## Cs3HO8Se2 phase III
r2SCAN meta-GGA results
single-crystal elastic constant C11: 34.4 GPa
single-crystal elastic constant C12: 16.4 GPa
single-crystal elastic constant C13: 15.0 GPa
single-crystal elastic constant C22: 42.6 GPa
single-crystal elastic constant C23: 14.8 GPa
single-crystal elastic constant C33: 32.0 GPa

## As2Si2TaZr (#99)
r2SCAN meta-GGA results
absolute value of the nuclear quadrupole coupling constant of tantalum: 983 MHz
max. NQR freq. (Ta): 211 MHz
main component V_zz of the EFG tensor at Si: -4.95 ×10²¹ V/m²
silicon electric field gradient (EFG) asymmetry parameter: 0.06